LaYCu4Si4 [Cmmm] was studied in DFT-PBEsol, where its formation energy from the elements equals -0.6 eV atom⁻¹.
MnP-type MoAs (+0.75% [010] uniaxial strain) was studied in AM05, where its theoretical band gap equals 0.0 eV.
Within PBEsol+D3(BJ), HP1-SiS$_2$ is found to have a theoretical direct band gap of 3.312 eV.
Ge$_2$STe$_3$ [P$\bar{3}$m1] (at the lattice parameters of Hf$_2$STe$_3$) was studied in DFT (LDA), where its N(E) within ~0.4 eV of E$_F$ equals 0.640 states/eV per atom.
Within GAM, Ta5Ru [Cmmm] (+4.5% shear strain between [010] and [100]) is found to have a N(E) within ~0.2 eV of E$_F$ of 0.824 states/eV per atom, an E(ε) − E(0) of 13.09 meV/atom and a shear stress of 5.299 GPa.
Y$_6$Ru$_4$ZnCd [P4/mmm] was studied in DFT (r2SCAN), where its unit cell dimension a equals 3.432 angstrom, its c equals 43.18 angstrom, its ρ equals 7.283 g cm⁻³, its average nearest-neighbor distance ⟨d$_{NN}$⟩ equals 2.967 angstrom, its minimum first-shell coordination distance d$_{min}$ of Ru equals 2.898 angstrom and its distance from Ru to its farthest first-shell neighbor equals 2.991 angstrom.
Within PET-OMat-S (machine-learned potential), MgZn$_4$S$_3$Te$_2$ [R3m] is found to have an atomic volume of 25 Å³/atom.
Within DSH, Cs$_2$KAg$_3$O$_6$ [C2/m] is found to have a theoretical band gap of 3.1 eV.